Computed values

According to DFT-r2SCAN, the (11-20) surface of La2Ag2SiSn (space group P3m1) (9.3 Å film) (remark: doubtful: it includes the strain energy of another functional's geometry) has a surface energy σ of 1.12 J m-2.